Simulation summary

layered hexagonal MgMoN2
functional: DFT-r2SCAN
CBM shift per unit temperature at 300 K excluding lattice expansion: -0.13 meV/K
zero-point renormalization of the conduction band minimum at fixed lattice parameters: -61 meV
CBM renormalization at 300 K without thermal expansion: -81 meV

3R-MoS2 (space group R3m, No. 160)
functional: DFT-r2SCAN
CBM shift per unit temperature at 300 K excluding lattice expansion: -0.19 meV/K
zero-point renormalization of the conduction band minimum at fixed lattice parameters: -43 meV
CBM renormalization at 300 K without thermal expansion: -76 meV

SiCl3 (space group C2/m, No. 12)
functional: DFT-r2SCAN
valence band edge slope dE_v/dT at 300 K with fixed lattice parameters: 0.32 meV/K
VBM ZPR (fixed lattice): 203 meV
phonon-induced shift of the valence band top at T = 300 K in a fixed cell: 260 meV

NbO(PO4) (space group P4/n, No. 85)
functional: DFT-r2SCAN
CBM shift per unit temperature at 300 K excluding lattice expansion: -0.27 meV/K
zero-point renormalization of the conduction band minimum at fixed lattice parameters: -346 meV
CBM renormalization at 300 K without thermal expansion: -388 meV

beta-GaN
functional: DFT-r2SCAN
valence band edge slope dE_v/dT at 300 K with fixed lattice parameters: 0.16 meV/K
VBM ZPR (fixed lattice): 103 meV
phonon-induced shift of the valence band top at T = 300 K in a fixed cell: 131 meV

MgF2 (space group Pbcn, No. 60)
functional: DFT-r2SCAN
valence band edge slope dE_v/dT at 300 K with fixed lattice parameters: 0.94 meV/K
VBM ZPR (fixed lattice): 685 meV
phonon-induced shift of the valence band top at T = 300 K in a fixed cell: 824 meV

La6MoO12 (space group R-3)
functional: DFT-r2SCAN
CBM shift per unit temperature at 300 K excluding lattice expansion: -0.35 meV/K
zero-point renormalization of the conduction band minimum at fixed lattice parameters: -537 meV
CBM renormalization at 300 K without thermal expansion: -611 meV

BaTe3 (space group P-42_1m, No. 113)
functional: DFT-r2SCAN
CBM shift per unit temperature at 300 K excluding lattice expansion: -0.24 meV/K
zero-point renormalization of the conduction band minimum at fixed lattice parameters: -28 meV
CBM renormalization at 300 K without thermal expansion: -84 meV

rhombohedral BaTiO3
functional: DFT-r2SCAN
valence band edge slope dE_v/dT at 300 K with fixed lattice parameters: 0.26 meV/K
VBM ZPR (fixed lattice): 236 meV
phonon-induced shift of the valence band top at T = 300 K in a fixed cell: 276 meV

sphalerite-type CdSe
functional: DFT-r2SCAN
valence band edge slope dE_v/dT at 300 K with fixed lattice parameters: 0.22 meV/K
VBM ZPR (fixed lattice): 31 meV
phonon-induced shift of the valence band top at T = 300 K in a fixed cell: 83 meV

2H-WS2 (space group P6_3/mmc, No. 194)
functional: DFT-r2SCAN
CBM shift per unit temperature at 300 K excluding lattice expansion: -0.18 meV/K
zero-point renormalization of the conduction band minimum at fixed lattice parameters: -33 meV
CBM renormalization at 300 K without thermal expansion: -66 meV

Ag2O3 (space group Fdd2, No. 43)
functional: DFT-r2SCAN
CBM shift per unit temperature at 300 K excluding lattice expansion: -0.12 meV/K
zero-point renormalization of the conduction band minimum at fixed lattice parameters: -32 meV
CBM renormalization at 300 K without thermal expansion: -55 meV